Calculated properties

MgHfPd2 (space group Fm-3m), Mn substituting for Hf, 1 in 8
functional: r2SCAN meta-GGA
lattice constant a: 6.455 Å
mean distance from the doped site to its 8 nearest neighbours: 2.809 Å
change in volume per atom: -0.947 %